Ti5Co3 (space group P63/mcm, hexagonal); r2SCAN; J_s: 0.085 T; spin polarization of the density of states at the Fermi level: 8 %
Fe5NiAl6 (space group Cmmm, orthorhombic); r2SCAN; J_s: 0.22 T; spin polarization of the density of states at the Fermi level: 11 %
Y4Sc3 (space group R-3, rhombohedral); r2SCAN; J_s: 0.11 T; spin polarization of the density of states at the Fermi level: 22 %
CeCu2Al3 (space group P6/mmm, hexagonal); r2SCAN; J_s: 0.12 T; spin polarization of the density of states at the Fermi level: 27 %